DFT results

According to HSE12s, a (0001) thin film of CrAl3 (about 9 Å thick, with gallium in place of the outermost aluminum) has a net moment of 0.9 μB per atom.
According to hybrid DFT (HSE06), a neutral Mg antisite on the Nb site (6-fold site) in Mg2Nb2O7 (P-1) (44-atom simulation cell) has a calculated widest gap near the Fermi level of 2.263 eV, a calculated gap between filled and empty levels of 2.263 eV, a net spin moment of the cell of 3 μB and a largest spin moment on one atom of 1.362 μB.
At the hybrid DFT (HSE06) level, a neutral Al-on-Ti antisite in Zr2TiAl3 (P63/mmc) (36-atom cell) shows a density of states within about 0.4 eV of the Fermi level of 0.520 states/eV per atom.
According to DFT (PBEsol), a neutral Ti antisite on the Mo site in ZrTi2MoN2 (P2/m) (24-atom simulation cell) has a density of states within about 0.4 eV of the Fermi level of 0.542 states/eV per atom.
At the HSEsol level, In3GaAl2N6 (C2) shows a calculated smallest direct gap of 2.155 eV.
At the BEEF-vdW level, BaNiGa2(10-10) surface (R-3m) (slab thickness = 7.2 Å) (remark: doubtful: it includes the strain energy of another functional's geometry) shows a surface energy of 0.8 J/m².
According to DFT (r2SCAN), SbGaS2Te(010) surface (Cc) (slab thickness = 9.3 Å) has an electron affinity of 4.6 eV.
According to DFT (r2SCAN), Hf substituting for Nb in TiNbSn4 (I4/mcm) (1 in 4) has a substitution energy of 0.1 eV.